DFT results

Task: estimate the transition-state theory on ωB97M-V//r²SCAN+rVV10 result for the reaction O-SiMe2(NMe2)* + N2O → O-SiMe(NMe2)(OMe)* + N2 (oxidant's insertion; following O-H* + SiMe2(NMe2)2 → O-SiMe2(NMe2)* + HNMe2; the grafted Si is bonded to one O of the surface) on alpha-cristobalite SiO2 (101) surface, single silanol coverage 4.9 /nm² (surface supercell of 1.63 nm²) (remark: not checked against measurements).
Answer: log10 of the rate in s⁻¹ per unoccupied site for gas-phase reactant at 1 Torr crossing the barrier at 100 °C -30.9, log10 of the rate in s⁻¹ per unoccupied site for gas-phase reactant at 1 Torr crossing the barrier at 200 °C -23.8, log10 of the rate in s⁻¹ per unoccupied site for gas-phase reactant at 1 Torr crossing the barrier at 300 °C -19.1, log10 of the rate in s⁻¹ per unoccupied site for gas-phase reactant at 1 Torr crossing the barrier at 400 °C -15.8, log10[k(100 °C)/s⁻¹], starting from the adsorbed state -24.6 and log10[k(200 °C)/s⁻¹], starting from the adsorbed state -16.8

Q: What does transition-state theory on HSE06-D3(BJ)//r²SCAN+rVV10 give for the reaction SiHCl3(g) → SiHCl2* + Cl* (dissociative adsorption; the two halves go to the two atoms of one dimer) at whichever two nearby dimer atoms give the lowest path (bare Si and bare Si) on adsorbate-free Si(001)-(2×1) (surface supercell of 2.36 nm²) (remark: r2SCAN+rVV10 missed its lab check on barriers; a barrierless path may exist)?
A: The log10 of the rate in s⁻¹ per unoccupied site for gas-phase reactant at 1 Torr crossing the barrier at 400 °C is 3.7, the log10 of the rate in s⁻¹ per unoccupied site for gas-phase reactant at 1 Torr crossing the barrier at 600 °C is 3.2, the log10 of the rate in s⁻¹ per unoccupied site for gas-phase reactant at 1 Torr crossing the barrier at 800 °C is 2.9, the log10 of the rate in s⁻¹ per unoccupied site for gas-phase reactant at 1 Torr crossing the barrier at 1000 °C is 2.7, the log10[k(400 °C)/s⁻¹], starting from the adsorbed state is 11.1 and the log10[k(600 °C)/s⁻¹], starting from the adsorbed state is 11.2.